A Zn atom (bonded to 4 O; 2.84 Å from the defect) at interstitial H (charge -1; as H on metal; nearest metals Zn at 1.7 Å, Zn at 1.7 Å, Zn at 2.6 Å, Zn at 2.8 Å and Zn at 3.3 Å) in amorphous InGaZnO$_4$ was studied in DFT (r2SCAN) (remark: not checked against measurements; a learned potential made the glass; usually not the lowest form at this charge; includes a lasting rearrangement of the glass; without the cell's charged background, about 0.2 eV higher per unit of positive charge; with the core hole its sign may differ), where its initial-state Zn 1s binding energy relative to the average for zinc in the defect-free film equals -0.63 eV and its ΔE$_B$(Zn 1s, initial state) with respect to the same site in the defect-free cell equals -0.10 eV.